Computed values

Experiment gives B2CPt2Y (I4/mmm) a band gap of 0 eV (LuNi2B2C type, a metal, no gap). When B$_{2}$CPt$_{2}$Y [I4/mmm, no. 139] is calculated with HSE06, the computed band gap is 0.00 eV.

We ran HSE06 on Ag$_{2}$AsS$_{4}$Sn [P1, no. 1] and found that its computed band gap is 0.00 eV.

In experiments on O2Si (phase not stated), the band gap is 9.0 eV (300 K). When low cristobalite (O$_{2}$Si) is calculated with HSE06, the computed band gap is 7.42 eV.

We ran PBEsol+D3(BJ) on ordered AlSb$_{0.5}$As$_{0.5}$ [Cmmm, no. 65] ((1,1) superlattice) and found that its computed band gap is 0.87 eV.

When AgAuTi$_{6}$ [F4$_{1}$32, no. 210] ((2,2) superlattice) is calculated with HSE06, the computed band gap is 0.00 eV.

When AlGaNi$_{2}$Sn [P2/m, no. 10] ((1,1) superlattice) is calculated with r2SCAN+rVV10, the computed band gap is 0.00 eV.

In experiments on IrSn2 (Fm-3m), the band gap is 0 eV (a metal, no gap). We ran HSE06 on IrSn$_{2}$ [Fm$\bar{3}$m, no. 225] and found that its computed band gap is 0.00 eV.

When AgCaCuSb$_{2}$Sr$_{3}$ [Pm, no. 6] ((2,2) superlattice) is calculated with r2SCAN (remark: doubtful: the k-points may have missed a band edge, or a crossing of bands), the computed band gap is 0.35 eV.